4H-SiC, Al_C center, 4H polytype, hexagonal (h) C site, charge +4, 1 unpaired electron, Al relaxed off the site, like an interstitial beside a vacancy, no free-carrier scattering, 1e20 defects/cm³; PBEsol (partly with r2SCAN force constants) + T-matrix and Boltzmann transport (remark: the same calculation in r2SCAN missed its lab check on dopants that give free carriers; leaves out scattering by the defect's spin or reorientation; rough, as its electronic state depends on the k-points; sensitive to a small gap between the defect's levels); mean phonon-defect scattering rate from the mass change alone (2 THz) 0.024 ns⁻¹; mean phonon-defect scattering rate from the mass change alone (3 THz) 0.13 ns⁻¹; mean phonon-defect scattering rate from the mass change alone (4 THz) 0.45 ns⁻¹; mean phonon-defect scattering rate from the mass change alone (6 THz) 3.3 ns⁻¹; mean phonon-defect scattering rate from the mass change alone (8 THz) 18 ns⁻¹; mean phonon-defect scattering rate from the mass change alone (12 THz) 9.8 ns⁻¹